Calculated properties

DFT (PBEsol) run on chalcopyrite copper indium selenide, Sb-for-In substitution, 25% Sb doping finished: computed gap between filled and empty levels = 0.000 eV